At the PBEsol on HSE06 geometries level, a nearest-neighbor B_{Ga}–P_{N} pair in wurtzite gallium(III) nitride (charge +1, spin 1/2, about Cs symmetry, nucleus: Ga with 4 N at 1.93 to 2.00 Å, 4.37 Å from the atom with the most spin, mean of 2 alike) (remark: this charge is never the stable one; the isotropic part lacks core polarization) shows a ⁶⁹Ga isotropic hyperfine coupling of -13.2 MHz and an anisotropic part (A∥ − a_iso)/2 of the ⁶⁹Ga hyperfine interaction of 2.21 MHz.